Calculated properties

r²SCAN run on F on O's site in amorphous InGaZnO4 of low density (4.75 g/cm³), charge -1, as a fluoride ion, with two electrons trapped near it, with F bonded to Ga at 1.89 Å, Zn at 2.44 Å, In at 2.60 Å (remark: a learned potential made the glass; in a larger cell the conduction band may take its electrons) finished: highest harmonic vibrational frequency of the defect atoms (host fixed) = 406 1/cm, Bader charge on that F atom = -0.81 e